Task: estimate the rev-vdW-DF2 result for the (010) facet of La₃Pt₃P₂ in Cmcm (11.0 Å film).
Answer: density of states within about 0.2 eV of the Fermi level 0.500 states/eV per atom

Task: estimate the BEEF-vdW result for CaTiS3 in I4/mcm (remark: doubtful: it includes the strain energy of another functional's geometry).
Answer: formation energy -1.57 eV/atom

Q: What does MACE-MPA-0 (machine-learned potential) give for CsRbAu₂O₂ in Immm?
A: The formation energy is -0.93 eV/atom.

Task: estimate the DFT-PBEsol result for a (110) film of FeIr4Zn (about 8 Å thick, with Co for the outermost Fe).
Answer: calculated band gap 0.00 eV

Q: What does DFT-r2SCAN give for the (010) facet of NiV₂Se₄ in C2/m (5.0 Å film)?
A: The surface energy is 0.46 J/m2.

Q: What does DFT-PBEsol give for a neutral interstitial C atom (Cᵢ) in LaRh₆Se₈ in R-3 (30-atom cell)?
A: The density of states within about 0.4 eV of the Fermi level is 0.440 states/eV per atom.

Q: What does PET-OMat-S (machine-learned potential) give for FeIr₃Zn₂ in Cmmm?
A: The bulk modulus is 209 GPa.

Q: What does r2SCAN+SOC give for a neutral Mg-on-Bi antisite defect (Mg_{Bi}) in Mg₄Bi₃ in I-43d (28-atom cell, Bi-rich)?
A: The formation energy is 1.48 eV.

Q: What does DFT-HSE06 give for the (001) facet of MnFeB₃ in Cmcm (5.9 Å film)?
A: The density of states within about 0.2 eV of the Fermi level is 0.220 states/eV per atom, the spin polarisation near the Fermi level is -5.64 % and the largest spin moment on one atom is 3.420 μB.

Q: What does AM05 give for a neutral interstitial H atom (Hᵢ) in Y₁₀Sn₃As₃ in P-62m (32-atom cell, from the pure elements) (remark: doubtful: it includes the strain energy of another functional's geometry)?
A: The formation energy is -0.66 eV.

Task: estimate the DFT-PBEsol result for zincblende SiSn.
Answer: calculated widest gap near the Fermi level 0.477 eV and calculated gap between filled and empty levels 0.477 eV

Task: estimate the HSEsol result for the (001) surface of MnIr4 in I4/m (7.6 Å film) (remark: not the ground state).
Answer: density of states within about 0.2 eV of the Fermi level 0.601 states/eV per atom, spin polarisation near the Fermi level 24.11 % and largest spin moment on one atom 4.490 μB

Q: What does DFT-r2SCAN give for the (010) facet of CdSiPAs in Cc (12.2 Å film)?
A: The calculated smallest direct gap is 1.267 eV.

Q: What does DD-r2SCANH give for Sr₃BSbO₃ in P6₃/mmc?
A: The calculated widest gap near the Fermi level is 3.590 eV and the calculated gap between filled and empty levels is 3.590 eV.

Task: estimate the DFT-r2SCAN result for MgLa₃Bi₅ in P6₃/mcm.
Answer: lattice constant a 9.852 Å and lattice constant c 6.594 Å

Q: What does r2SCAN+rVV10+SOC give for TaW₃ in Immm?
A: The volume is 16.2 Å³/atom.